compound; case; method; remark; domain-wall propagation barrier in the absence of the defect, at equal wall area [eV]
Na-for-Zn substitution at the (213̄0) 180° domain wall of wurtzite-structure ZnO; IDB* inversion domain boundary, kinks every 2½ unit cells, wall step by motion of these kinks, defect charge -1, 1 defect per 89 Å² of wall; HSE06 on r2SCAN+rVV10 geometries; not checked against measurements; 0.486
Cr-for-Ga substitution at the (213̄0) 180° domain wall of wurtzite-structure GaN; IDB* inversion domain boundary, kinks every 2½ unit cells, wall step by motion of these kinks, defect charge 0, 1 defect per 87 Å² of wall; LDA on r2SCAN+rVV10 geometries; not checked against measurements; 1.146
N_O at the 90° head-to-tail (101) DW in tetragonal PbTiO₃; defect coordinates (0.5, 0.5, 0) referred to the nonpolar parent cell, charge q = -1, wall coverage of one defect per 89 Å²; r2SCAN on r2SCAN+rVV10 geometries; "not checked against measurements; a lower bound"; 0.047
substitutional Mg on the Ti site at the 180° domain wall lying in the (100) plane of tetragonal BaTiO₃; SrTiO₃-clamped a and b axes, net charge -2 on the defect, crystal coordinates (0.5, 0.5, 0.5) in the non-polar parent cell, defect density on the wall 1 per 65 Å², wall moving as a whole flat front; r2SCAN on r2SCAN+rVV10 geometries; not checked against measurements; 0.337
a vacancy of O at the 180° domain wall on (100) in polar orthorhombic (Pca21) HfO2; with the tetragonal pattern kept and the polar layers in register, charge +1, defect at (0.25, 0.75, 0.25) of the non-polar parent's cell, 3-fold O site, one defect per 51 Å² of wall, wall moving with oxygen staying in its cation tetrahedron; r2SCAN+rVV10; "not checked against measurements; depends on the cell's width"; 0.308
Si in place of Hf at the 180° domain wall on (010) in polar orthorhombic (Pca21) HfO2; with the tetragonal pattern kept and the polar layers in register, at -2% biaxial strain across the polar axis, charge 0, defect at (0, 0, 0) of the non-polar parent's cell, one defect per 52 Å² of wall, wall moving with oxygen staying in its cation tetrahedron; HSE06 on r2SCAN+rVV10 geometries; not checked against measurements; 0.136
P substituting for Hf at the 180° domain wall on (010) in ferroelectric orthorhombic (Pca2_1) Hf₀.₅Zr₀.₅O₂; Pbca-like DW, reversed tetragonal mode, in-register polar layers, c-layered cations, q = +1, defect at nonpolar parent position (0, 0, 0), A_DW = 53 Å² per defect, DW motion via the through-cation-plane O path; LDA on r2SCAN+rVV10 geometries; not checked against measurements; 0.766